Calculated properties

[AM05] BaMg2(10-10) (P63/mmc), thickness t = 5.6 Å: vacuum work function = 1.07 eV